Simulation summary

We ran r²SCAN on perovskite sodium magnesium fluoride (space group Pnma, no. 62) and found that its single-crystal elastic constant C33 is 128 GPa, its single-crystal elastic constant C44 is 41.8 GPa and its single-crystal elastic constant C66 is 48.3 GPa.